Calculated properties

Am6VO12 in R-3 was studied in r2SCAN, where its resistivity times mean free path along worst axis equals 82.4 ×10⁻¹⁶ Ω m² and its spin polarisation of current equals 100 %.
Within r2SCAN, Zr2Pd5Pt in Pbam is found to have a resistivity times mean free path along worst axis of 44.0 ×10⁻¹⁶ Ω m².
Within r2SCAN, Ir5Rh6Fe in Immm is found to have a resistivity times mean free path along worst axis of 11.8 ×10⁻¹⁶ Ω m².
cobalt(III) selenide in R-3c was studied in r2SCAN, where its resistivity times mean free path along worst axis equals 83.8 ×10⁻¹⁶ Ω m².
Within r2SCAN, Ga4Pt3MgLa2 in P-4m2 is found to have a resistivity times mean free path along worst axis of 40.7 ×10⁻¹⁶ Ω m².
La6SiSb2S3 in C2/m was studied in r2SCAN+rVV10, where its resistivity times mean free path along worst axis equals 30.1 ×10⁻¹⁶ Ω m².
Within r2SCAN, Ni2ZrB2 in I4/mmm is found to have a resistivity times mean free path along worst axis of 13.5 ×10⁻¹⁶ Ω m².
Within r2SCAN, RuZn2 in I41/amd is found to have a resistivity times mean free path along worst axis of 57.4 ×10⁻¹⁶ Ω m² and a spin polarisation of current of 70 %.
GaAu2Y3 in P4/mmm was studied in r2SCAN, where its resistivity times mean free path along worst axis equals 18.3 ×10⁻¹⁶ Ω m².
Within r2SCAN, AlCu11La in C2/m is found to have a resistivity times mean free path along worst axis of 20.6 ×10⁻¹⁶ Ω m².
Within r2SCAN+U, U2Na5Cl12 in P-1 is found to have a resistivity times mean free path along worst axis of 772 ×10⁻¹⁶ Ω m² and a spin polarisation of current of 100 %.
Y2Au4Ga3Al in P-4m2 was studied in r2SCAN, where its resistivity times mean free path along worst axis equals 14.4 ×10⁻¹⁶ Ω m².
Pd6CuSb in C2/m was studied in r2SCAN, where its resistivity times mean free path along worst axis equals 16.6 ×10⁻¹⁶ Ω m².
Within r2SCAN, Sn2CuRh4Y in R-3m is found to have a resistivity times mean free path along worst axis of 38.8 ×10⁻¹⁶ Ω m².
Within r2SCAN+U, Ni3Mn2VP6O24 in R3 is found to have a resistivity times mean free path along worst axis of 137 ×10⁻¹⁶ Ω m² and a spin polarisation of current of 100 %.
Within r2SCAN, La3Zn3Ge in Imm2 is found to have a resistivity times mean free path along worst axis of 210 ×10⁻¹⁶ Ω m².
Y3La4SrSe8 in R-3m was studied in r2SCAN+rVV10, where its resistivity times mean free path along worst axis equals 17.4 ×10⁻¹⁶ Ω m².
Within r2SCAN, Cu3IrNi4 in P2/c is found to have a resistivity times mean free path along worst axis of 15.0 ×10⁻¹⁶ Ω m² and a spin polarisation of current of 57 %.
Cu4YCa in Imm2 was studied in r2SCAN, where its resistivity times mean free path along worst axis equals 16.9 ×10⁻¹⁶ Ω m².
Within r2SCAN, Ga2ScY in Amm2 is found to have a resistivity times mean free path along worst axis of 25.7 ×10⁻¹⁶ Ω m² and a spin polarisation of current of 25 %.
Ni2CuIn in I4/mmm was studied in r2SCAN, where its resistivity times mean free path along worst axis equals 13.6 ×10⁻¹⁶ Ω m².
Au2Ag in I4_1/amd was studied in r2SCAN, where its resistivity times mean free path along worst axis equals 10.8 ×10⁻¹⁶ Ω m².
Within r2SCAN, Al2Ir2Mn2TaZr in P-4m2 is found to have a resistivity times mean free path along worst axis of 22.1 ×10⁻¹⁶ Ω m².
Within r2SCAN, ZnZrSc2 in P4mm is found to have a resistivity times mean free path along worst axis of 134 ×10⁻¹⁶ Ω m².
Sc7Sn3N2 in Cmmm was studied in r2SCAN, where its resistivity times mean free path along worst axis equals 29.5 ×10⁻¹⁶ Ω m² and its spin polarisation of current equals 9 %.
Within r2SCAN+rVV10, AuY8Te4Se3 in R-3m is found to have a resistivity times mean free path along worst axis of 35.5 ×10⁻¹⁶ Ω m².
Within r2SCAN, Ir4RhW5 in P4/mmm is found to have a resistivity times mean free path along worst axis of 12.8 ×10⁻¹⁶ Ω m².
Within r2SCAN, Zr3Al in I4/mmm is found to have a resistivity times mean free path along worst axis of 24.3 ×10⁻¹⁶ Ω m².
Within r2SCAN, MgTi3Zn4 in Pmmm is found to have a resistivity times mean free path along worst axis of 68.7 ×10⁻¹⁶ Ω m².
Within r2SCAN, Zr2As in I4/mmm is found to have a resistivity times mean free path along worst axis of 25.3 ×10⁻¹⁶ Ω m².
Within r2SCAN, AlPt15Mn4 in P4/mmm is found to have a resistivity times mean free path along worst axis of 11.4 ×10⁻¹⁶ Ω m² and a spin polarisation of current of 22 %.
NbFeNiRh in Pmmm was studied in r2SCAN, where its resistivity times mean free path along worst axis equals 17.9 ×10⁻¹⁶ Ω m² and its spin polarisation of current equals -48 %.